Computed values

At the DFT-r2SCAN level, Ir3Sn2Ge2 (C2/m) shows a reflectance (450 nm) of 46 %, a reflectance (550 nm) of 50 %, a reflectance (633 nm) of 49 % and a reflectance (650 nm) of 49 %.

According to DFT-r2SCAN, Ba₂SrCaPd (P4/mmm, tetragonal) (remark: metallic, and in good metals electrons carry most of the heat) has a bulk over shear modulus of 1.82, a longitudinal sound speed of 2.97 km/s, a transverse sound speed of 1.67 km/s, a mean sound speed of 1.86 km/s, a Debye temperature of 153 K and a minimum lattice thermal conductivity of 0.27 W/(m K).

At the DFT-r2SCAN level, Y₂CuPdO₆ (P2₁/c, monoclinic) (remark: elastically unstable) shows an elastic constant (C44) of 92.9 GPa, an elastic constant (C55) of 63.8 GPa, an elastic constant (C66) of -9.1 GPa, an elastic constant (C15) of -7.6 GPa, an elastic constant (C25) of 1.9 GPa and an elastic constant (C35) of 1.8 GPa.

According to DFT-r2SCAN, L21 Rh₂MnSb has a unscreened plasma energy of free electrons of 5.48 eV, a lowest plasmon of 17.94 eV, a sunlight absorbed by an opaque piece of 50 %, a daylight through a 10 nm film of 34 % and a mean interband ε2 from 800 to 2500 nm of 8.0.

At the DFT-r2SCAN level, Ti₄GaAs (P4/mcc, tetragonal) shows a mean Bader basin volume (Ti) of 13.9 Å³, a mean Bader basin volume (Ga) of 20.5 Å³ and a mean Bader basin volume (As) of 20.7 Å³.

At the DFT-r2SCAN level, DyAg₂In (Fm-3m, cubic) shows an electrons per atom (filled shells, Dy 5d) of 2.4, a band centre from the Fermi level (filled shells, Dy 5d) of -2.37 eV, an electrons per atom (filled shells, Ag 4d) of 9.7, a band centre from the Fermi level (filled shells, Ag 4d) of -5.24 eV, an electrons per atom (filled shells, In 5s) of 1.2 and a band centre from the Fermi level (filled shells, In 5s) of -6.01 eV.

According to r2SCAN+rVV10 shifted to the HSE06 gap, PrHIBr (P-3m1, trigonal) (remark: 4f levels left out) has an onset of direct absorption at 1 per μm of 4.19 eV, a calculated onset above band gap of 0.15 eV, an onset of direct absorption at 10 per μm of 4.27 eV, a direct absorption at 589 nm of 0.00 per μm and an efficiency of an ideal solar cell 0.5 μm thick by direct absorption of 0.0 %.

According to DFT-r2SCAN, Ba₂ScVO₆ (Fm-3m, cubic) has a gap slope with pressure of 12.1 meV/GPa, a calculated gap slope with log volume of -1.99 eV, a calculated least direct gap slope with log volume of -2.03 eV and a hydrostatic bulk modulus of 165 GPa.

At the DFT-r2SCAN level, Cu2Ni3Se8 (C2/m) shows a colour CIELAB (L*) of 81, a colour CIELAB (a*) of -1, a colour CIELAB (b*) of 5 and a colour CIELAB (C*) of 5.

According to r2SCAN+rVV10, Cs2Cu2Te3 (P-1) has a nearest neighbours (Cu–Cu) of 2.47 Å, a nearest neighbours (Cu–Te) of 2.62 Å and a nearest neighbours (Cs–Te) of 3.63 Å.

At the DFT-r2SCAN level, NaH₄F₅ (I4₁/a, tetragonal) shows a volume of 10.2 Å³/atom.

According to DFT-r2SCAN, CsLiTiO₃ (Cmcm, orthorhombic) has a mean electron mass of 2.00 m_e.

At the DFT-r2SCAN level, NbMn (Pm-3m, cubic) shows an elastic constant (C11) of 456 GPa, an elastic constant (C12) of 121 GPa and an elastic constant (C44) of 77.7 GPa.

At the DFT-r2SCAN level, Li₂PtSb (F-43m, cubic) shows a unscreened plasma energy of free electrons of 6.18 eV, a lowest plasmon of 2.10 eV, a width of clear window above plasmon of 0.00 eV, a plasmonic quality −ε1/ε2 at 633 nm of 1.3, a sunlight absorbed by an opaque piece of 38 % and a daylight through a 10 nm film of 79 %.

According to r2SCAN+U, SrCoP2O7 (P21/c) has an elastic constant (C44) of 34.6 GPa, an elastic constant (C55) of 46.5 GPa, an elastic constant (C66) of 49.2 GPa, an elastic constant (C15) of -13.8 GPa, an elastic constant (C25) of -11.7 GPa and an elastic constant (C35) of -0.2 GPa.

According to r2SCAN+rVV10, Cs2RuBr2Cl4 (I4/mmm) has a distance to the next valence band of its spin of 0.48 eV.